DFT results

- alpha-aluminum(III) oxide (space group R-3c), Ga-C pair (Ga_Al–C_Al), charge +3, spin 1, about C1 symmetry, nucleus: O with 3 Al at 1.84 to 2.03 Å, 2.81 Å from the atom with the most spin: r2SCAN on HSE06 geometries (remark: in a test radical the isotropic part was over 25% off the all-electron value) isotropic hyperfine interaction with the oxygen-17 nucleus -41.6 MHz, uniaxial hyperfine constant b of the oxygen-17 nucleus (A∥ = a + 2b) -50.7 MHz